DFT results

crystal  symmetry  system  theory  remark  result
PtCo$_{4}$Ni$_{3}$  Pmm2, No. 25  biaxial ε$_{∥}$ = +2%, (010) plane  PBEsol  -  electronic density of states near the Fermi level (within about 0.2 eV) 1.188 states/eV per atom; spin polarization near the Fermi level -71.34 %; maximum spin magnetic moment on a single atom 1.759 μB; elastic strain energy 7.605 meV atom⁻¹; avg. in-plane stress (+ = tension) 5.107 GPa
GeSeTe  -  sheet  PBEsol+SOC  -  electronic density of states near the Fermi level (within about 0.2 eV) 0.617 states/eV per atom
Ti2Cu3  I4/mmm  +1.5% shear strain between [001] and [100]  HISS  -  electronic density of states near the Fermi level (within about 0.2 eV) 0.374 states/eV per atom; spin polarization near the Fermi level -10.15 %; maximum spin magnetic moment on a single atom 0.796 μB
Ni$_{3}$AuIn$_{2}$  P6/mmm, No. 191  biaxial ε$_{∥}$ = -0.8%, (0001) plane  TPSS  -  electronic density of states near the Fermi level (within about 0.2 eV) 0.798 states/eV per atom; elastic strain energy 2.111 meV atom⁻¹; avg. in-plane stress (+ = tension) -2.213 GPa
Zr$_{3}$VMoC$_{5}$  Cm, No. 8  -  MS0  -  electronic density of states near the Fermi level (within about 0.2 eV) 0.319 states/eV per atom
NbAu  P4/mmm, No. 123  -  PBEsol  -  electronic density of states near the Fermi level (within about 0.2 eV) 0.867 states/eV per atom; mean Fermi velocity ⟨v$_{F}$⟩ 5.352 10⁵ m/s
Mg$_{3}$Pd$_{4}$Hg$_{2}$  P-3m1, No. 164  -  r²SCAN  -  electronic density of states near the Fermi level (within about 0.2 eV) 0.336 states/eV per atom
Ti$_{3}$Ru  Fm-3m, No. 225  at 10 GPa  HSE06  doubtful: the k-mesh, or the interpolation on it, may be too coarse  electronic density of states near the Fermi level (within about 0.2 eV) 0.483 states/eV per atom; spin polarization near the Fermi level -0.68 %